Simulation summary

crystal & space group & case & theory & result \\
\hline
CoNi3 & Cmmm & +1% biaxial strain in the (001) plane & PBEsol & maximum distance from Co to its first-shell neighbors 2.471 Å; strain perpendicular to the (001) plane -0.635 % \\
Mn3Fe9Co4 & Pmmm & uniaxial [001] strain of +0.75% & PBE & maximum distance from Co to its first-shell neighbors 2.462 Å; average lateral strain -0.271 % \\